Computed values

GaAgSc [P63/mmc, no. 194]
functional: DFT-r2SCAN
Vzz(Sc): -1.36 ×10²¹ V/m²
asymmetry parameter of the electric field gradient at Sc: 0.00
magnitude of e²qQ/h at the Sc site: 7.25 MHz
frequency of the uppermost Sc NQR line: 1.55 MHz
Vzz(Ag): 10.0 ×10²¹ V/m²
asymmetry parameter of the electric field gradient at Ag: 0.00